Calculated properties

CdTe (cadmium telluride), Sn_Cd by HSE06 (remark: spin-orbit coupling matters here, and is left out) => charge-state transition level (2+/+) referenced to the VBM 0.66 eV, charge-state transition level (2+/+) under the CBM 0.92 eV, charge-state transition level (+/0) referenced to the VBM 0.98 eV, charge-state transition level (+/0) under the CBM 0.60 eV [expt.: CdTe (F-43m): defect level above the valence band 0.8 eV (for Sn, deep donor, Sn2+/3+ level), defect level below the conduction band 0.85 eV (for Sn, deep donor, Cd site)]
bixbyite In2O3 in Ia-3, Te on O's site, net spin 0 μB at charge +4 and 1 μB at charge +3 by HISS (remark: it has rearranged away from the named sites; one charge is never the lowest (negative U); this method missed its lab check) => charge-state transition level (4+/3+) referenced to the VBM 2.60 eV, charge-state transition level (4+/3+) under the CBM 0.95 eV
tetragonal tin monoxide, Si_i by DD-RSH-CAM (remark: an unsure finite-size correction; a lower state may be missing; a less sure level; a charge may not be stable; the host's gap may be too wide; this method missed its lab check) => charge-state transition level (2+/+) referenced to the VBM 0.45 eV, charge-state transition level (2+/+) under the CBM 0.11 eV, charge-state transition level (+/0) referenced to the VBM 0.45 eV, charge-state transition level (+/0) under the CBM 0.11 eV
monoclinic ordered In0.125Al0.875N in Cm, Sc_In, an ordered alloy by DD-RSH-CAM (remark: less sure for a partly filled d or f shell) => charge-state transition level (+/0) referenced to the VBM 0.27 eV, charge-state transition level (+/0) under the CBM 4.95 eV
α-quartz germanium dioxide, Cd_Ge by G₀W₀@r²SCAN + r²SCAN relaxation energies (remark: not converged with the cell's size; the host's gap may be too narrow; the carriers probably lie mostly on the host's atoms; not checked against measurements) => charge-state transition level (3+/2+) referenced to the VBM 1.48 eV
Ga-for-Mo substitution in a freestanding 2H-phase MoSe2 monolayer by rev-vdW-DF2 (remark: such values missed their lab check) => charge-state transition level (+/0) referenced to the VBM -0.07 eV, charge-state transition level (+/0) under the CBM 1.56 eV, (+1/0) transition level referenced to vacuum -5.60 eV, charge-state transition level (0/-) referenced to the VBM 0.85 eV, charge-state transition level (0/-) under the CBM 0.64 eV, (0/-1) transition level referenced to vacuum -4.68 eV
tetragonal HfO2 (hafnium oxide) in P42/nmc, Y_Hf by r²SCAN with HSE06 band edges (remark: less sure for a partly filled d or f shell; the host's gap may be too narrow; the carriers probably lie mostly on the host's atoms; set by a bond between the host's own atoms, which hardly bind the guest; this method missed its lab check) => charge-state transition level (+/-) referenced to the VBM 1.33 eV, charge-state transition level (+/-) under the CBM 5.03 eV
MgZn7Se8 in F-43m, Li on Mg's site, an ordered alloy by r²SCAN with HSE06 band edges + a hydrogenic model with r²SCAN's band mass (remark: the host's gap may be too narrow; this method missed its lab check) => charge-state transition level (0/-) referenced to the VBM 0.13 eV, charge-state transition level (0/-) under the CBM 2.37 eV
antiferrodistortive strontium titanate, Hg_Ti, net spin 1 μB at charge +1 and 0 μB at charge 0, in a metastable form at charge +1 by r2SCAN (remark: one charge is never the lowest (negative U); depends on the cell's size; may include a distortion of the host itself; this method missed its lab check) => charge-state transition level (+/0) referenced to the VBM 0.65 eV, charge-state transition level (+/0) under the CBM 1.65 eV
β-silicon nitride, Ge_Si–C_Si center, net spin 0 μB at charge 0 and 1 μB at charge -1, in a metastable form at charge 0 by HSE06 => charge-state transition level (0/-) referenced to the VBM 4.09 eV, charge-state transition level (0/-) under the CBM 1.67 eV
c-boron nitride, V_N, net spin 0 μB at charge +1 and 1 μB at charge 0 by HSE06 => charge-state transition level (+/0) referenced to the VBM 4.66 eV, charge-state transition level (+/0) under the CBM 1.13 eV
α-Al2O3 in R-3c, N on O's site next to a vacancy of O, net spin 0 μB at charge +3 and 1 μB at charge +2, in a metastable form at charge +2 by HISS (remark: it has rearranged away from the named sites; this method missed its lab check) => charge-state transition level (3+/2+) referenced to the VBM 1.86 eV, charge-state transition level (3+/2+) under the CBM 7.59 eV
rhombohedral bismuth telluride, Pd_Bi by HSE06 (remark: spin-orbit coupling matters here, and is left out; less sure for a partly filled d or f shell; a charge may not be stable; this method missed its lab check) => charge-state transition level (+/0) referenced to the VBM 0.28 eV, charge-state transition level (+/0) under the CBM 0.58 eV, charge-state transition level (0/-) referenced to the VBM 0.39 eV, charge-state transition level (0/-) under the CBM 0.48 eV, charge-state transition level (-/3-) referenced to the VBM 0.68 eV, charge-state transition level (-/3-) under the CBM 0.19 eV
tetragonal ordered Mg0.5Zn0.5Se in P-4m2, W_i, an ordered alloy by DD-RSH-CAM (remark: a lower state may be missing; spin-orbit coupling matters here, and is left out; less sure for a partly filled d or f shell; this method missed its lab check) => charge-state transition level (3+/2+) referenced to the VBM 1.50 eV, charge-state transition level (3+/2+) under the CBM 2.25 eV, charge-state transition level (2+/+) referenced to the VBM 2.32 eV, charge-state transition level (2+/+) under the CBM 1.43 eV, charge-state transition level (+/0) referenced to the VBM 3.20 eV, charge-state transition level (+/0) under the CBM 0.55 eV
Ge (germanium), F_i–V_Ge center, in its lowest form at each charge by DD-r²SCAN (remark: the spin is unsure) => charge-state transition level (0/-) referenced to the VBM 0.24 eV, pressure coefficient of ε(0/-1) − EV 9 meV/GPa, pressure coefficient of the depth of the (0/-1) charge transition level below the conduction band edge 39 meV/GPa
GaP (gallium phosphide), Os_Ga, net spin 1 μB at charge 0 and 2 μB at charge -1 by HISS (remark: the spin is unsure; this method missed its lab check) => charge-state transition level (0/-) referenced to the VBM 1.68 eV, charge-state transition level (0/-) under the CBM 0.87 eV
Mg3CdTe4 in P-43m, Ru on Cd's site, an ordered alloy by r²SCAN+rVV10 with HSE06 band edges (remark: spin-orbit coupling matters here, and is left out; less sure for a partly filled d or f shell; the host's gap may be too narrow) => charge-state transition level (2+/+) referenced to the VBM 0.44 eV, charge-state transition level (2+/+) under the CBM 2.32 eV, charge-state transition level (+/0) referenced to the VBM 0.87 eV, charge-state transition level (+/0) under the CBM 1.88 eV, charge-state transition level (0/-) referenced to the VBM 1.84 eV, charge-state transition level (0/-) under the CBM 0.92 eV
ordered Hf0.5Zr0.5O2 in Cmmm, Ce_Zr by r²SCAN with HSE06 band edges (remark: less sure for a partly filled d or f shell; the host's gap may be too narrow; not checked against measurements) => charge-state transition level (0/-) referenced to the VBM 3.58 eV, charge-state transition level (0/-) under the CBM 1.71 eV
bixbyite yttrium oxide, Co_Y, in its lowest form at each charge by r2SCAN (remark: not checked against measurements) => charge-state transition level (0/-) referenced to the VBM 1.77 eV, pressure coefficient of ε(0/-1) − EV 37 meV/GPa, pressure coefficient of the depth of the (0/-1) charge transition level below the conduction band edge -10 meV/GPa
quartz (silica) in P3221, Sn_Si–P_Si center, net spin 0 μB at charge +1 and 1 μB at charge 0 by DD-r²SCAN => charge-state transition level (+/0) referenced to the VBM 6.66 eV, charge-state transition level (+/0) under the CBM 3.92 eV
ZnSe (zinc selenide), Bi_Zn by DD-RSH-CAM (remark: spin-orbit coupling matters here, and is left out; a charge may not be stable; a lower state may be missing) => charge-state transition level (2+/+) referenced to the VBM 0.30 eV, charge-state transition level (2+/+) under the CBM 2.78 eV
orthorhombic Si2CN4 (silicon carbodiimide nitride) in Aea2, Nb_C by DD-RSH-CAM (remark: less sure for a partly filled d or f shell; an unsure finite-size correction; the carriers may be the host's own; a charge may not be stable; this method missed its lab check) => charge-state transition level (3-/5-) referenced to the VBM 7.12 eV, charge-state transition level (3-/5-) under the CBM 0.34 eV
3C-silicon carbide, Al_Si–Al_Si center, in its lowest form at each charge by HSE06 (remark: not checked against measurements) => charge-state transition level (0/-) referenced to the VBM 0.15 eV, pressure coefficient of ε(0/-1) − EV 1 meV/GPa, pressure coefficient of the depth of the (0/-1) charge transition level below the conduction band edge -4 meV/GPa
monoclinic BiSbTe3 in P2/m, W_Bi, an ordered alloy by HSE06 (remark: an unsure finite-size correction; spin-orbit coupling matters here, and is left out; less sure for a partly filled d or f shell; a charge may not be stable; this method missed its lab check) => charge-state transition level (2+/+) referenced to the VBM 0.03 eV, charge-state transition level (2+/+) under the CBM 0.60 eV, charge-state transition level (+/0) referenced to the VBM 0.04 eV, charge-state transition level (+/0) under the CBM 0.59 eV